crystal & symmetry & theory & result \\
\hline
La$_{6}$Zn$_{2}$Al & #71 & r2SCAN & absorption cross section per unit volume of a small sphere in water from 400 to 700 nm 19 μm²/μm³; absorption cross section per unit volume of a small sphere in water from 700 to 1350 nm 4.0 μm²/μm³ \\
La8PdZn2 & C2/m & r2SCAN & density of electronic states at ε$_{F}$ 0.99 per eV per atom \\
Pt2Ag13 & P-1 & r2SCAN & calculated E$_{gap}$ 0.00 eV \\
Ti$_{5}$Co$_{2}$Zn$_{4}$ & #55 & r2SCAN & largest on-site spin moment (sphere-integrated) 0.78 μ_B; average spin splitting in the highest 1 eV of occupied states 0.022 eV; avg. spin splitting (CBM to CBM + 1 eV) 0.017 eV; max. current spin polarization P$_{max}$ 16 %; E(best non-AM order) − E(best AM order) 1.7 meV per magnetic atom \\
Ca$_{3}$Pt$_{8}$Ag & #160 & r2SCAN & elastic shear modulus 67.9 GPa; elastic modulus 178 GPa; Poisson's ratio 0.31; mass density 13.6 g/cm3; inverse volume compressibility 155 GPa; Ranganathan–Ostoja-Starzewski anisotropy index 0.27 \\
Bi$_{3}$ScO$_{7}$ & #20 & r2SCAN & Re ε$_{r}$ at 633 nm wavelength 5.3; dielectric loss factor ε″ at 633 nm wavelength 2.6 \\
PrPtSi & #109 & r2SCAN & Im ε$_{inter}$ at ħω = 3 eV 8.0; Im ε$_{inter}$ at ħω = 5 eV 9.1 \\
LiMnPaO5 & C2/c & r2SCAN+U & N$_{v}$ at 300 K 6.7e+19 cm⁻³; energy separation to the next valence band of the same spin 0.23 eV; energy distance to the opposite-spin VBM 0.32 eV \\